{"compound": "ordered Hf0.5Zr0.5O2", "space_group": "Pc, monoclinic", "system": "La incorporated on the Zr sublattice complexed with H in an interstitial position, polar orthorhombic phase, Hf and Zr in alternate (001) planes, charge -1, spin 1/2, about C1 symmetry, nucleus: Zr with 7 O at 2.08 to 2.21 Å, 3.29 Å from the atom with the most spin", "method": "HSE06", "remark": "hardly checked against measurements for such a metal; this charge is never the stable one; much of the isotropic part may be the PAW potential's error; the isotropic part is numerically unsure by about 3 MHz; the orbital term is left out, and may be large; the isotropic part lacks core polarization", "isotropic hyperfine parameter a for zirconium-91 [MHz]": 21.7}
{"compound": "adsorbate-free W2N(001) (tetragonal, β-Mo2N prototype)", "system": "ordered monolayer of the amine C8H19N (R-NH2 → RNH2*, R = octyl), 5.46 molecules per nm², 1 per cell", "method": "rev-vdW-DF2", "remark": "this kind of calculation missed its lab check", "monolayer thickness d between the uppermost atoms of the uncoated substrate and of the molecules, neglecting H [angstrom]": 11.5}
{"compound": "the gas-phase reaction RhBr3 → RhBr2 + Br", "method": "a collision-limit estimate on CCSD(T)//PBE0-D3(BJ)", "remark": "not checked against measurements; a ground state's spin is unsure; the program warned about an electronic state", "upper bound on log10(k∞/s⁻¹) at 200 °C": -4.1, "upper bound on log10(k∞/s⁻¹) at 300 °C": -0.6, "upper bound on log10(k∞/s⁻¹) at 400 °C": 1.9}
{"compound": "monoclinic HfO2", "space_group": "P21/c, monoclinic", "system": "La incorporated on the Hf sublattice complexed with Cu in an interstitial position, net spin 1 μB at charge +1 and 0 μB at charge 0", "method": "DD-r2SCAN", "remark": "one vibration describes it poorly; the host also self-traps holes; such values missed their lab check", "photoluminescence linewidth at 0 K for recombination of a valence-band hole with the defect in charge state 0 [eV]": 0.47}
{"compound": "clean Ru(0001) surface", "system": "C atom (bonded to 3 H and Hf, and to 3 Ru of the surface) of intact adsorbed HfCp2Me2, coverage 0.99 per nm²", "method": "r2SCAN ΔSCF on r2SCAN+rVV10 geometries", "remark": "not checked against measurements; partly dissociated, with a bond stretched by over 18%", "core-level C 1s binding-energy shift (relative to C bonded to 3 H and Hf in gaseous HfCp2Me2, after adding the adsorbate-free surface's work function) [eV]": 1.50, "initial-state part of the C 1s shift (relative to C bonded to 3 H and Hf in gaseous HfCp2Me2, after adding the adsorbate-free surface's work function) [eV]": 4.38, "final-state (screening) part of the C 1s shift (relative to C bonded to 3 H and Hf in gaseous HfCp2Me2, after adding the adsorbate-free surface's work function) [eV]": -2.88}
{"compound": "atomic Cl on Si-terminated IrSi(011) (b < a < c setting) with 12.7 F per nm² preadsorbed", "system": "1.57 nm² cell", "method": "RPBE//rev-vdW-DF2", "remark": "the same calculation in rev-vdW-DF2 missed its lab check on clean surfaces; the surface itself rearranges; the layer rearranges into a lower form than its reference; an adsorbed state may be short-lived; the search may have missed a lower arrangement of the layer; may include a further rebuilding of the surface; the layer is metastable", "E_ads (negative if bound) [eV]": -1.39, "change in adsorbate binding energy from the clean surface (positive = weakened, negative = strengthened) [eV]": 1.90}
{"compound": "bare α-Al2O3(0001)", "system": "C atom (bonded to 3 H and N; one of 4 alike) of intact adsorbed Zr(NEtMe)4, coverage 0.73 per nm²", "method": "PBEsol ΔSCF on r2SCAN+rVV10 geometries", "remark": "not checked against measurements", "C 1s CLS relative to gas-phase Zr(NEtMe)4 reference (C bonded to 3 H and N, mean over 4 atoms) [eV]": -0.28}
{"compound": "substrate-free cubic CeO2 film (Fm-3m fluorite phase, (111) orientation, 6 cation layers)", "system": "1×2 cell, bare, doped with 1 Zr for Ce per 102 Å² cell, dopants in the middle layers", "method": "PBEsol on r2SCAN+rVV10 geometries", "remark": "not checked against measurements", "solution energy (taking up monoclinic ZrO2 and giving off fluorite CeO2) [eV per Zr]": 0.590, "vacuum-level step change abs(ΔE_vac(doped) − ΔE_vac(undoped)) [eV]": 0.00}
{"compound": "α-cristobalite SiO2(101) slab bearing 4.9 single silanols (≡Si-OH) per square nanometer of surface", "system": "band of the torsion of OH bonded to Hf (one mode per cell) at the reacting site before the step Hf-O-H* + SiH(NMe2)3 → Hf-O-SiH(NMe2)2* + HNMe2 (earlier: HfCl4 binds at O-H and loses Cl as HCl, then H2O replaces the grafted group's Cl with OH, releasing HCl (three times)), 1.6 nm² cell", "method": "r2SCAN+rVV10", "remark": "such values missed their lab check in r2SCAN+rVV10; less sure, as it couples to atoms that were held", "harm. freq. [cm⁻¹]": 429, "harmonic wavenumber ν̃ of the deuterated analogue (D instead of H) [cm⁻¹]": 328}
{"compound": "Ga2O3 (amorphous)", "system": "Ga atom (bonded to 4 O; 2.41 Å from the defect) at interstitial H (charge -1; as H on metal; nearest metals Ga at 1.5 Å, Ga at 2.4 Å, Ga at 3.1 Å, Ga at 3.2 Å and Ga at 3.3 Å)", "method": "LAK on r2SCAN geometries", "remark": "such values missed their lab check; a learned potential made the glass; usually not the lowest form at this charge; the sign means little, as η is near 1", "⁷¹Ga QCC (C_Q) [MHz]": -10.6}
{"compound": "bare Rh(111)", "system": "band of the bend of CH bonded to two C and Rh (mixed with the C-C stretch of CH bonded to two C and Rh; the 4th highest in wavenumber of 6 such; one mode per cell) at the reacting site after the step RuCp2 → Ru(C5H5)* + C5H5*, 1.0 nm² cell", "method": "r2SCAN+rVV10", "remark": "the product may have lower forms", "relative contribution of the named vibration to the band [%]": 48}
{"compound": "a free-standing (101) film of 6 cation layers cut from tetragonal (P42/nmc) ZrO2", "system": "indexed on a 3.6 × 3.6 × 5.2 Å cell, with 2 H2O taken up on each face, doped with 1 Sr for Zr and 1 O vacancy per 45 Å² cell, dopants in the outermost cation layer", "method": "LDA on r2SCAN+rVV10 geometries", "remark": "not checked against measurements; sensitive to the arrangement of H", "vacuum-level step change ΔΔE_vac (doped minus undoped, dopant side minus opposite side) [eV]": -1.08}
{"compound": "HF2⁻-induced splitting of In(NH2)2(NH3)-NHIn(NH2)2(NH3) (InN model cluster) at its In–N bond under aqueous conditions", "system": "3 further explicit waters, etchant at 1 mol/L, a path on which the metal first binds the new group", "method": "ωB97M-V/SMD//B3LYP-D4", "remark": "this method missed its lab check; the change with temperature is unreliable; the metal has fewer neighbors than in many solids, so may react far more easily than its film; the metal may hold too few waters; ωB97M-V's barriers on metals are below measured ones; forms with a further bridge, which can be much lower, were left out", "Gibbs free energy barrier at 80 °C (largest rise from the reactants or any preceding minimum) [kJ mol⁻¹]": 52.8, "log₁₀(k_TST/s⁻¹) per bond (80 °C, [etchant] = 1 M)": 5.1}
{"compound": "amorphous InGaZnO4", "system": "O atom (bonded to 2 In and 1 Ga; 2.58 Å from the defect) at an O vacancy with one H 2.7 Å away (charge -1; as H on metal; the missing O was bonded to 1 In and 3 Zn; the metals nearest to the vacant site are In at 1.4 Å, Zn at 2.2 Å, Zn at 2.4 Å, Zn at 3.0 Å and In at 3.2 Å)", "method": "LAK on r2SCAN geometries", "remark": "such values missed their lab check; a learned potential made the glass; metals trap two of the electrons, and in HSE06 such forms are almost never as stable as charge +1; includes a lasting rearrangement of the glass", "¹⁷O quadrupolar coupling constant C_Q [MHz]": 3.32}
{"compound": "β-Si3N4", "space_group": "P63/m, hexagonal", "system": "Hf incorporated on the Si sublattice complexed with Hf incorporated on the Si sublattice, charge -1, spin 1/2, about C1 symmetry, nucleus: N with 2 Si at 1.67 to 1.68 Å and 1 Hf at 2.02 Å, 2.02 Å from the atom with the most spin", "method": "HSE06", "¹⁴N isotropic hyperfine coupling constant [MHz]": 8.14, "¹⁴N anisotropic hyperfine constant b (A∥ = a + 2b) [MHz]": 1.89, "¹⁴N NQCC [MHz]": 1.44, "EFG asymmetry (V_xx − V_yy)/V_zz": 0.46, "N↑ − N↓ in the atom's Voronoi cell [electrons]": 0.058, "integrated s spin density inside the atomic PAW sphere [electrons]": 0.003}
{"compound": "Si0.5Ge0.5(100), with OH on each dimer's Si and H on its Ge, on alternate sides of the row", "system": "etch step (*GeH)(*Si)2Si(OH) + HF(g) + H2O(g) → (*GeH)(*Si)SiF(OH) + *SiH + H2O(g) (HF breaking the Si-Si back bond, with H2O as the proton's relay), at the Si that starts bonded to O at 1.66, Si at 2.35, Si at 2.36 and Ge at 2.47 Å, whose 2.35 Å bond breaks, 1.22 nm² cell", "method": "rev-vdW-DF2//r2SCAN+rVV10", "remark": "not checked against measurements; a better way to the gas may need less; one random arrangement of the alloy; other bonds change too", "energy required to desorb the volatile reaction product [eV]": 0.44}